r2SCAN+rVV10 predicts that trigonal K3Ir5In2Sn8 (P-3m1, No. 164) (no spin) has a calculated band gap of 0.00 eV.